Calculated properties

GaAl5N6 [R3] by r2SCAN → a-axis length 5.400 Å, c-axis length 15.05 Å
Si₂GeSn [Pmm2, orthorhombic], vanadium atom occupying a Si lattice site (next to 2 Si and 2 Sn), under -2.4% of biaxial strain in the (001) plane ({001} on the underlying tetragonal axes), 1 in 16 by PBE (remark: doubtful) → substitutional energy 2.20 eV
magnesium tin bromide (MgSn₂Br₆) [P-31m, trigonal] by MACE-MPA-0 (machine-learned potential) → compression modulus 28 GPa
ScGaO3 [R3c], (11-20) surface, 7.8 Å film by SevenNet-0 (machine-learned potential) → surface energy σ 1.22 J/m2
luzonite-type InGa₃N₄ by PBEsol → density 6.401 g/cm³, average nearest-neighbor distance 1.984 Å, a-axis length 4.620 Å, mean separation ⟨d⟩ between indium and its 4 closest neighbors 2.116 Å, mean separation ⟨d⟩ between gallium and its 4 closest neighbors 1.965 Å
Mg2TiGeO6 [R3], In substituting for Ti, 1 in 4 by r2SCAN → total magnetic moment per cell 1 Bohr magnetons, highest spin magnetic moment among all atomic sites 0.111 Bohr magnetons
magnesium arsenide (Mg₃As₂) [Pn-3m, cubic] by PBE → calculated bandgap energy 0.66 eV; vs experiment: Mg3As2 (cubic, Ia-3): band gap = 2.6 eV
gallium aluminum antimonide (GaAl₂Sb₃) [Imm2, orthorhombic] by r2SCAN → a-axis length 4.365 Å, b lattice parameter 13.09 Å, c-axis length 6.162 Å, density 4.614 g/cm³, average nearest-neighbor distance 2.665 Å, shortest interatomic contact 2.660 Å